- TaSi (Pnma): MS-B86bl density of electronic states g(E) within roughly 0.4 eV on either side of the Fermi level 0.522 states/eV per atom
- WZrSe$_4$ (R3m), (2,2) superlattice: TM density of electronic states g(E) within roughly 0.4 eV on either side of the Fermi level 0.253 states/eV per atom
- Pt$_5$IrW$_2$ (Amm2): TASK density of electronic states g(E) within roughly 0.4 eV on either side of the Fermi level 0.570 states/eV per atom
- TaWRu4In2 (R-3m), 1 + 1 superlattice: LDA density of electronic states g(E) within roughly 0.4 eV on either side of the Fermi level 0.821 states/eV per atom
- PbSnCo$_2$Mn$_2$Zr$_2$ (P$\bar{4}$m2), (1,1) superlattice: r²SCAN (remark: not the ground state) density of electronic states g(E) within roughly 0.4 eV on either side of the Fermi level 0.764 states/eV per atom, spin polarization near E$_F$ -68.56 %, maximum site-projected spin moment 3.618 Bohr magnetons
- SnAu$_5$ (R32): HSE density of electronic states g(E) within roughly 0.4 eV on either side of the Fermi level 0.236 states/eV per atom
- Ta$_2$ZrTiGe$_2$ (I4mm): r²SCAN density of electronic states g(E) within roughly 0.4 eV on either side of the Fermi level 0.511 states/eV per atom
- NiCrW (Imma): SCAN density of electronic states g(E) within roughly 0.4 eV on either side of the Fermi level 1.059 states/eV per atom
- TiCrMn (I4mm): HSE density of electronic states g(E) within roughly 0.4 eV on either side of the Fermi level 0.462 states/eV per atom, VRH shear modulus G 124.6 GPa, E$_{VRH}$ 315.8 GPa, elastic constant C$_{11}$ 446.7 GPa, elastic constant C$_{12}$ 110.6 GPa, elastic constant C$_{13}$ 130.6 GPa
- BiBaN$_3$ (Pm$\bar{3}$m): r²SCAN density of electronic states g(E) within roughly 0.4 eV on either side of the Fermi level 1.007 states/eV per atom
- Cd2TeSSe4 (C2/m), 1 + 1 superlattice: HSE density of electronic states g(E) within roughly 0.4 eV on either side of the Fermi level 0.070 states/eV per atom
- ScInTe2 (P-6m2), 2 + 2 superlattice: LDA density of electronic states g(E) within roughly 0.4 eV on either side of the Fermi level 0.322 states/eV per atom
- LaNbVSi2C (P4/mmm), 1 + 1 superlattice: r²SCAN density of electronic states g(E) within roughly 0.4 eV on either side of the Fermi level 0.561 states/eV per atom
- C11b AlCr$_2$ (I4/mmm): HSE density of electronic states g(E) within roughly 0.4 eV on either side of the Fermi level 0.464 states/eV per atom, VRH shear modulus G 134.8 GPa, elastic constant C$_{11}$ 418.8 GPa, elastic constant C$_{12}$ 109.7 GPa, elastic constant C$_{13}$ 125.7 GPa, elastic constant C$_{33}$ 308.8 GPa
- Sr2Ag2AsBi (P3m1): GGA-PBEsol density of electronic states g(E) within roughly 0.4 eV on either side of the Fermi level 0.128 states/eV per atom
- Zn$_2$IrRuMg$_2$ (Cm), (2,2) superlattice: r²SCAN density of electronic states g(E) within roughly 0.4 eV on either side of the Fermi level 0.431 states/eV per atom, spin polarization near E$_F$ -21.55 %, maximum site-projected spin moment 0.784 Bohr magnetons
- Ag$_2$Pd$_2$Rh$_2$ZrHf (Pmmm), (1,1) superlattice: GGA-PBEsol density of electronic states g(E) within roughly 0.4 eV on either side of the Fermi level 0.319 states/eV per atom
- PbPdSe (Pca2$_1$): MS2 density of electronic states g(E) within roughly 0.4 eV on either side of the Fermi level 0.308 states/eV per atom
- B2 VRu (Pm-3m): LAK density of electronic states g(E) within roughly 0.4 eV on either side of the Fermi level 1.556 states/eV per atom
- ZnRuY$_2$B (P4/mmm): r²SCAN+SOC density of electronic states g(E) within roughly 0.4 eV on either side of the Fermi level 0.520 states/eV per atom
- GaNiPdPt (Pmmm): OFR2 density of electronic states g(E) within roughly 0.4 eV on either side of the Fermi level 0.768 states/eV per atom, spin polarization near E$_F$ -31.31 %, maximum site-projected spin moment 0.531 Bohr magnetons
- HfVNi2Ge2 (Pmm2), 1 + 1 superlattice: OFR2 density of electronic states g(E) within roughly 0.4 eV on either side of the Fermi level 0.767 states/eV per atom, spin polarization near E$_F$ 23.52 %, maximum site-projected spin moment 1.599 Bohr magnetons
- CoFeTa$_2$Zr$_2$ (P42$_1$2), (1,1) superlattice: r²SCAN density of electronic states g(E) within roughly 0.4 eV on either side of the Fermi level 1.093 states/eV per atom
- Ga2AlInO4 (R-3m), 2 + 2 superlattice: mBEEF density of electronic states g(E) within roughly 0.4 eV on either side of the Fermi level 0.073 states/eV per atom